Q: What does r²SCAN+rVV10 give for the reaction Si-OH + CH3OH → Si-OCH3 + H2O of one molecule with one Si-OH bond in amorphous SiO2 with one OH group to six Si (modelled as Si36O75H6) (at one 1.62 Å bond picked for a low product, with the attacked Si bonded to 4 O, and the leaving O to 1 H and 1 Si at an angle of 115° to the bond) (remark: not checked against measurements; the glass is a bond-switching model)?
A: The pre-reaction complex (PRC) formation energy from the free gas molecule and the empty glass host is -0.76 eV.